{"formula": "LaZrNbN3", "sg": "P21/m, no. 11", "xc": "DFT-r2SCAN", "minimum atomic pair distance r_min [angstrom]": 2.146}
{"formula": "ordered Sc0.25In0.5Ga0.25N", "sg": "C2/m, no. 12", "xc": "DFT-r2SCAN", "minimum atomic pair distance r_min [angstrom]": 2.175}